Calculations on interstitial Al in wurtzite AlN [P63mc] (charge 0, spin 1/2, about Cs symmetry) with DD-PBE0 on HSE06 geometries yield a net spin magnetization summed over all Al sites of 0.65 electrons and a net spin magnetization summed over all N sites of 0.35 electrons.